Computed values

At the r2SCAN meta-GGA level, neutral Zr on the Fe site in ZrFeAs₂ [P4/nmm, tetragonal] (32-atom cell) shows an average nearest-neighbor outward relaxation at the defect site of 0.241 Å and a maximum atomic displacement in the host lattice of 0.245 Å. At the r2SCAN meta-GGA level, a neutral Pd-on-Rh antisite in RhPd3 [Pm-3m] (32-atom cell) shows an average nearest-neighbor outward relaxation at the defect site of 0.019 Å and a maximum atomic displacement in the host lattice of 0.019 Å. At the r2SCAN meta-GGA level, neutral Ti on the Zr site (8-fold site) in ordered Zr₀.₇₅Ti₀.₂₅O₂ [I4̄2m, tetragonal] (24-atom cell) shows an average nearest-neighbor outward relaxation at the defect site of -0.064 Å and a maximum atomic displacement in the host lattice of 0.094 Å. According to r²SCAN+rVV10, a neutral Te-site vacancy (next to 1 Mo and 2 Ta) in Mo₃TaSe₆Te₂ [Cm, monoclinic] (24-atom cell) has an average nearest-neighbor outward relaxation at the defect site of -0.185 Å and a maximum atomic displacement in the host lattice of 0.232 Å. At the r2SCAN meta-GGA level, neutral Ga on the As site in chalcopyrite Ga₀.₅Al₀.₅As [I4̄2d, tetragonal] (40-atom cell) shows an average nearest-neighbor outward relaxation at the defect site of 0.045 Å and a maximum atomic displacement in the host lattice of 0.099 Å. At the r2SCAN meta-GGA level, a neutral Ir vacancy (next to 6 Al and 5 Cu) in Ir2Cu3Al3 [P3m1] (32-atom cell) shows an average nearest-neighbor outward relaxation at the defect site of 0.041 Å and a maximum atomic displacement in the host lattice of 0.330 Å. According to r2SCAN meta-GGA, a neutral In-site vacancy in Ga₉In₂Ag [P4/mmm, tetragonal] (24-atom cell) has an average nearest-neighbor outward relaxation at the defect site of -0.166 Å and a maximum atomic displacement in the host lattice of 0.548 Å. At the DFT (PBEsol) level, a neutral F-site vacancy in Ba₂OFAt [C2/m, monoclinic] (30-atom cell) shows an average nearest-neighbor outward relaxation at the defect site of 0.047 Å and a maximum atomic displacement in the host lattice of 0.085 Å.